crystal, system, method, mean Zn–host bond length with Zn in the top atomic layer [Å], average Zn–host bond length for Zn in the second atomic layer [Å], ⟨d(Zn–host)⟩ for Zn in atomic layer 3 [Å], "mean Zn-host bond length, fourth atomic layer [Å]", average Zn–host bond length for Zn in the sixth atomic layer [Å]
clean InN(10-10), "neutral Zn atom on In's site, 1.61 nm² cell", r²SCAN+rVV10, 1.95, 2.02, 2.06, 2.05, 2.06